Computed values

reaction Ta(CH3O)N* + H* → TaN* + CH3OH* on N-terminated ε-TaN(10-11); r2SCAN+rVV10//rev-vdW-DF2 (remark: the same calculation in rev-vdW-DF2 missed its lab check; a much lower path may exist); activation energy E$_{a}$ (reference: reactants adsorbed separately): 3.19 eV
the reaction iPr-amd* + H2O2* → HiPr-amd* + OOH* on Co(0001), HiPr-amd: N,N'-diisopropylacetamidine, iPr-amd: N,N'-diisopropylacetamidinate; r2SCAN+rVV10//rev-vdW-DF2 (remark: the same calculation in rev-vdW-DF2 missed its lab check; the path may rise further; only an estimate, as no saddle converged; a reactant or product has no intact minimum; further bonds break past the saddle); activation energy E$_{a}$ (reference: reactants adsorbed separately): 0.30 eV